Calculated properties

Q: What does ωB97X-D3(BJ) give for the complex of RuH2F3 with BH2F formed when RuHF4 and BH3 exchange ligands in the gas phase (S = 3/2)?
A: The r_B–F (bond formed during the reaction) is 1.54 Å and the B-F Mayer bond order (bond formed by the reaction) is 0.64.